Calculated properties

Calculations on silver-site cadmium (CdAg) (14-fold site) in Ca<sub>2</sub>ScAg<sub>3</sub> (#123) (1 in 12) with PET-OMat-S (machine-learned potential) yield a substitution energy E<sub>sub</sub> of 0.13 eV.
With DFT (PBEsol), we obtain for Ba<sub>5</sub>ZnCd<sub>5</sub> (#38) a ΔE<sub>f</sub> of -0.24 eV per atom.
With optB88-vdW, we obtain for a neutral Ba interstitial in BaCu3S3 (R-3) (28-atom cell, from the pure elements) (remark: doubtful: it includes the strain energy of another functional's geometry) a defect formation energy of -2.92 eV.
Calculations on Ti<sub>2</sub>NbPd<sub>8</sub>(1 0 0) (#12) (13.2 Å film) with DFT (PBEsol) yield a workfunction of 3.71 eV.